Computed values

Cd2MgTe4Zn (P-4m2, no. 115) (1/1 superlattice) was studied in GLLB-SC, where its electron effective mass equals 0.13 m_0. Within DFT-LDA, BrCd2ClH2O2 (P3m1, no. 156) (1/1 superlattice) is found to have an electron effective mass of 0.26 m_0. BiNaTe2 (I4_1/amd, no. 141) was studied in r2SCAN meta-GGA, where its electron effective mass equals 0.07 m_0. KNaNbO6Ta (R3, no. 146) (1/1 superlattice) was studied in RPBE, where its electron effective mass equals 0.61 m_0. yttrium tantalate (I-4m2, no. 119) was studied in DFT (PBEsol) (remark: doubtful), where its electron effective mass equals 0.49 m_0. Within DFT (PBEsol), Cd3SSeTe (Pmm2, no. 25) (2/2 superlattice) is found to have an electron effective mass of 0.06 m_0. Ge2SSe2Sn2Te (Pm, no. 6) (1/1 superlattice) was studied in rVV10 (remark: doubtful), where its electron effective mass equals 0.27 m_0. Within DFT (PBE), Cd2MgSeTe3Zn (Pmm2, no. 25) (2/2 superlattice) is found to have an electron effective mass of 0.09 m_0. Within GLLB-SC, BrClPd (Cc, no. 9) (1/1 superlattice) is found to have an electron effective mass of 0.72 m_0. HZO (Pc, no. 7) was studied in DFT (PBE), where its electron effective mass equals 1.60 m_0. Within DFT (PBEsol), BaSrTi2O6 (Pmma) (2 + 2 superlattice) is found to have an electron effective mass of 0.56 m_0. GeO4Si (F-43m, no. 216) was studied in PBE+D3(BJ), where its electron effective mass equals 0.49 m_0.